[r²SCAN] Mg2Al3B10 in P6/mmm: number of electrons in occupied 3p states per Al atom = 1.4, occupied Al 3p band centre relative to E_F = -8.47 eV, number of electrons in occupied 2p states per B atom = 2.8, occupied B 2p band centre relative to E_F = -5.11 eV
[r2SCAN+rVV10] SrPb2SnBr8 in No. 10: number of electrons in occupied 6s states per Pb atom = 2.0, DOS-weighted average of E − E_VBM over occupied Pb 6s states = -7.09 eV, number of electrons in occupied 6p states per Pb atom = 1.3, number of electrons in occupied 5s states per Sn atom = 1.9, DOS-weighted average of E − E_VBM over occupied Sn 5s states = -5.04 eV, number of electrons in occupied 5p states per Sn atom = 1.4
[r²SCAN] Cu2Ag2Zn3 in No. 12: number of electrons in occupied 3d states per Cu atom = 9.8, occupied Cu 3d band centre relative to E_F = -3.11 eV, number of electrons in occupied 4d states per Ag atom = 9.8, occupied Ag 4d band centre relative to E_F = -5.54 eV, number of electrons in occupied 3d states per Zn atom = 10, occupied Zn 3d band centre relative to E_F = -7.83 eV
[r²SCAN] Pd8AgTe2 in No. 12: number of electrons in occupied 4d states per Pd atom = 9.3, occupied Pd 4d band centre relative to E_F = -2.55 eV, number of electrons in occupied 4d states per Ag atom = 9.8, occupied Ag 4d band centre relative to E_F = -4.12 eV, number of electrons in occupied 5s states per Te atom = 1.7, occupied Te 5s band centre relative to E_F = -12.43 eV
[r²SCAN] Pd2AgGa2 in No. 127: number of electrons in occupied 4p states per Ga atom = 2.3, occupied Ga 4p band centre relative to E_F = -3.84 eV
[r2SCAN+rVV10] BaBi2 in C2/m: number of electrons in occupied 5p states per Ba atom = 6.0, occupied Ba 5p band centre relative to E_F = -14.15 eV, number of electrons in occupied 6s states per Bi atom = 1.9, occupied Bi 6s band centre relative to E_F = -10.69 eV, number of electrons in occupied 6p states per Bi atom = 3.7, occupied Bi 6p band centre relative to E_F = -2.26 eV
[r²SCAN] Ba2AuGa3Sn4 in No. 115: number of electrons in occupied 5p states per Ba atom = 6.0, occupied Ba 5p band centre relative to E_F = -14.17 eV, number of electrons in occupied 5d states per Au atom = 9.7, occupied Au 5d band centre relative to E_F = -4.70 eV, number of electrons in occupied 4s states per Ga atom = 1.3, occupied Ga 4s band centre relative to E_F = -6.51 eV
[r2SCAN+rVV10] C9H20N4 in No. 36: number of electrons in occupied 2p states per C atom = 3.0, DOS-weighted average of E − E_VBM over occupied C 2p states = -4.68 eV, number of electrons in occupied 1s states per H atom = 0.6, DOS-weighted average of E − E_VBM over occupied H 1s states = -5.01 eV, number of electrons in occupied 2p states per N atom = 3.4, DOS-weighted average of E − E_VBM over occupied N 2p states = -4.59 eV